Calculated properties

gas-phase dissociative electron attachment e⁻ + W(CO)4(NMe3) → W(CO)4⁻ + NMe3 by ωB97M-V//ωB97X-D3(BJ) (remark: not checked against measurements) → thermodynamic threshold (T = 0 K) -0.13 eV
F on O's site in amorphous In-Ga oxide (In:Ga = 1:5) by HISS (remark: a learned potential made the glass; not checked against measurements) → O vacancy filling energy standard deviation across sites (½F2 as the source, initial charge +2, final charge +1, Fermi energy at the CBM) 0.81 eV
bare θ-TaN(0001), ending in Ta, surface Ta atom (bonded to 3 N, and to O of the adsorbate; level with the adsorbate-free surface's top heavy atom; one of 6 alike) beside reacted RuO4 (split into Ru (on Ta) and 4 × O (on Ta)), at a coverage of 1.12/nm² by PBEsol ΔSCF on r2SCAN+rVV10 geometries (remark: its lab check passed, but had no case like this; the surface is metastable, as it has a lower form; other products may be lower) → XPS chemical shift of Ta 4f7/2 from the substrate component -0.35 eV
V_O near the interfaces of SiO2 on polar-terminated Al0.25Ga0.75N, 3.0 Å into the amorphous SiO2 from interface 1, the metal face, (0001), of Al0.25Ga0.75N against SiO2, total charge 0, reaction: Si-Si + a free H atom → Si• + H-Si, or a bridge of H by r2SCAN meta-GGA (remark: one path at one site in one model; only H's modes are counted; not checked against measurements) → ZPE(TS) − ZPE(initial state), H isotope 0.017 eV, ZPE(TS) − ZPE(initial state), D isotope 0.012 eV, ΔE_ZPE,rev (H) -0.183 eV, zero-point vibrational energy correction to the reverse activation barrier, deuterium isotope -0.129 eV, ΔZPE of reaction for H 0.200 eV, zero-point vibrational energy (ZPVE) correction to the energy of reaction, deuterium case 0.141 eV
ion-pair process e⁻ + Cr(C2H4)(CO)4 → [Cr(CO)4]⁻ + [C2H4]⁺ + e⁻ (gas phase) by r2SCAN-D4//ωB97X-D3(BJ) (remark: not checked against measurements) → thermodynamic threshold (T = 0 K) 9.66 eV
non-crystalline In–Ga–Zn oxide with [In]:[Ga]:[Zn] = 5:1:3, O atom (bonded to 2 In and 2 Zn; 3.27 Å from the defect) at an O vacancy (charge +2; the missing O was bonded to 1 In and 3 Zn; nearest metals Zn at 2.2 Å, In at 2.2 Å, Zn at 2.3 Å, Zn at 2.3 Å and In at 2.8 Å) by r2SCAN meta-GGA (remark: not checked against measurements; a learned potential made the glass; without the cell's charged background, about 0.2 eV higher per unit of positive charge; with the core hole its sign may differ) → O 1s binding energy shift in the initial-state approximation, relative to the O mean in the pristine film 0.32 eV, initial-state O 1s core-level binding energy shift relative to the same atom in the defect-free structure 0.04 eV
PbZrO3 [Pbam], interstitial Ru by HSE06 hybrid DFT → shortest Ru–O bond length, q = -2 2.12 Å, shortest Ru–O bond length, q = -4 2.12 Å
Ga2Se2Te monolayer, α-In2Se3 structure, selenium-gallium-tellurium-gallium-selenium from the bottom, AbCaB stacking with sixfold metals and central anion centred, polar-form lattice by HSE06 on r2SCAN+rVV10 geometries (remark: not checked against measurements; the polar form is unstable) → total energy referenced to the polar state 277.74 meV per 5-atom cell
F-decorated V_O near the interface of Hf0.5Zr0.5O2/SiO2/Si(001), 0.1 Å into the amorphous SiO2 from interface 2, the first interface of SiO2 with Hf0.5Zr0.5O2 by HSE06 hybrid DFT (remark: one site in one model; not checked against measurements) → ΔE_pass (molecular F2 reference, E_F at Si midgap, negative if exothermic) -5.71 eV, E(products) − E(reactants) for passivation by HF yielding 1/2 H2, with ε_F at silicon midgap -2.80 eV
non-crystalline In–Ga–Zn oxide with [In]:[Ga]:[Zn] = 2:3:1, Ga atom (bonded to 4 O; 3.34 Å from the defect) at interstitial H (charge +1; as a hydroxyl; nearest metals Ga at 2.3 Å, Ga at 2.5 Å, Ga at 2.5 Å, Ga at 2.9 Å and Zn at 3.0 Å) by r2SCAN meta-GGA (remark: not checked against measurements; a learned potential made the glass; includes a lasting rearrangement of the glass; without the cell's charged background, about 0.2 eV higher per unit of positive charge; with the core hole its sign may differ) → Ga 1s binding energy shift in the initial-state approximation, relative to the Ga mean in the pristine film -0.03 eV, initial-state Ga 1s core-level binding energy shift relative to the same atom in the defect-free structure 0.06 eV
H* on Ni/Si-terminated NiSi(111) bearing 7.8 Ni* per nm², 1.16 nm² of surface per periodic cell by r2SCAN+rVV10//rev-vdW-DF2 (remark: the same calculation in rev-vdW-DF2 missed its lab check on clean surfaces) → formation energy referenced to gas-phase H2 -0.80 eV, change in adsorption energy relative to the clean surface (positive = weaker binding) -0.05 eV
hydroxyl-terminated α-Al2O3(0001) (bridging OH, 15.3 nm⁻²), ordered monolayer of the silanetriol C6H7F9O3Si (O-H* + R-Si(OH)3 → O-Si(OH)2R* + H2O, R = 1H,1H,2H,2H-perfluorohexyl) by r2SCAN+rVV10 on rev-vdW-DF2 geometries (remark: not checked against measurements; the silanes aren't cross-linked; a small difference, which magnifies errors) → ΔE_rxn per additional molecule for a coverage change from 2.56 to 3.41 nm⁻² (exothermic if negative) -1.1 eV
bare Mo(110), band of the antisymmetric C-H stretch of CH3 bonded to Si (2 modes per cell) at the reacting site before the step F* + SiMe3* → SiMe3F (earlier: SiMe3F dissociates at its bond to F), 1.1 nm² cell by r2SCAN+rVV10 (remark: such values missed their lab check in r2SCAN+rVV10) → ω_harm (intensity-weighted mean) 3085 cm^-1, Morse-corrected vibrational frequency 2956 cm^-1, harmonic band position after H → D exchange 2280 cm^-1
rock salt-type Al0.75Sc0.25N:Ca,Si (2.08% Ca, 2.08% Si, relative to all cations), fully relaxed, single Al34Sc12SiCaN48 SQS by r2SCAN meta-GGA (remark: not checked against measurements) → unit-cell edge length a 4.191 Å
Te_Se–V_Se complex with both defects in the same Se plane of free-standing monolayer 2H-WSe2 by rev-vdW-DF2 (remark: a lower bound, as the guest's own compounds aren't counted; not checked against measurements) → E^f[D^0] at the W-rich limit, with solid Te as the Te reservoir 1.99 eV, E^f[D^0] at the Se-rich limit, with solid Te as the Te reservoir 3.47 eV
non-crystalline In–Ga–Zn oxide with [In]:[Ga]:[Zn] = 3:1:2, O atom (bonded to 2 In and 2 Zn; 3.75 Å from the defect) at an O vacancy with one H 4.4 Å away (charge -1; as H on metal; the missing O was bonded to 3 In; the metals nearest to the vacant site are In at 1.5 Å, In at 2.2 Å, Ga at 2.5 Å, In at 2.7 Å and In at 3.5 Å) by r2SCAN meta-GGA (remark: such values missed their lab check; a learned potential made the glass; it may ionize in a larger cell; metals trap two of the electrons, and in HSE06 such forms are almost never as stable as charge +1; includes a lasting rearrangement of the glass) → electric quadrupole coupling constant C_Q of the O-17 nucleus -1.03 MHz, EFG asymmetry parameter η 0.80
amorphous InGaO_x (In/Ga = 1/2), Ga atom (bonded to 4 O at 1.85 to 1.86 Å), non-defective cell, melt-quench realization 8 by HSE06 on r2SCAN geometries (remark: such values missed their lab check; a learned potential made the glass) → C_Q(⁷¹Ga) -7.4 MHz
amorphous SiOCN with 11% H and one added Y atom, most stable site in each amorphous cell, cell-averaged by HSE06 on r2SCAN geometries (remark: not checked against measurements; the glass is a bond-switching model; charge or spin leaves the guest in some cells) → (+1/0) level relative to the valence band maximum 4.06 eV
InSb-I, interstitial Mn by r2SCAN+rVV10 (remark: a lower state may be missing) → number of unpaired spins in charge state +2 5, Mn site-projected magnetic moment inside the PAW augmentation sphere, defect charge +2 4.26 μ_B
t-Hf0.5Zr0.5O2 (P42/nmc), -2% biaxial strain relative to the polar phase's (011) plane, lowest-energy orientation for this phase, one Hf16Zr16O64 SQS cell by DFT-LDA (remark: not checked against measurements) → theoretical band gap E_g 4.2 eV
polar orthorhombic (Pca21) Hf0.5Zr0.5O2 with Ga on 3.12% of the cation sites, Sc on 3.12% of the cation sites and compensating vacancies on 1.56% of the O sites, stress-free, one quasi-random Hf15Zr15GaScO63 cell by r2SCAN+rVV10 → ⟨ε^S⟩, static relative permittivity 23.2, clamped static relative permittivity along a (long axis) 20.3, static dielectric tensor component ε_22 at constant strain 24.2, static dielectric tensor component ε_33 at fixed strain, with 3 along the polar axis c 25.3
SiO2(101) (α-cristobalite, 4.9 single silanols/nm²), reaction O-Ta(NMe2)4* + H2 → O-TaH(NMe2)3* + HNMe2 (co-reactant's ligand exchange; following O-H* + Ta(NMe2)5 → O-Ta(NMe2)4* + HNMe2; the grafted Ta is bonded to one O of the surface), calculated in a cell of 1.63 square nanometers by transition-state theory on HSE06-D3(BJ)//r2SCAN+rVV10 (remark: r2SCAN+rVV10 missed its lab check on barriers) → log10(r/s⁻¹) per free site from the gas at 1 Torr and 100 °C -8.7, log10(r/s⁻¹) per free site from the gas at 1 Torr and 200 °C -6.1, log10(r/s⁻¹) per free site from the gas at 1 Torr and 300 °C -4.4, log10(r/s⁻¹) per free site from the gas at 1 Torr and 400 °C -3.2
a-Si3N4 with F and NH after structural rearrangement, one impact of a neutral 35 eV Ar atom, vertical incidence, aimed 0.1 Å from the highest Si, line passing 0.69 Å from an F at z = +0.6 Å and 0.10 Å from an Si at z = −0.8 Å (z up from the top), slab 0 K, at the projectile's peak force by RPBE on r2SCAN geometries (remark: not checked against measurements; one trajectory, not a mean; a learned potential made the glass) → E_pot − E_pot(slab at rest, projectile at ∞) 10.89 eV
homogeneous gas reaction ScBr3 + SiF2 → Sc(SiBrF2)Br2 (bond insertion) by PW6B95-D3(BJ)//ωB97X-D3(BJ) (remark: the same calculation in ωB97M-V missed its lab check on transition metals' reaction enthalpies; a species has a lower isomer; the bond is only partly broken in the product) → molar reaction enthalpy Δ_rH at T = 298 K -80.2 kJ mol⁻¹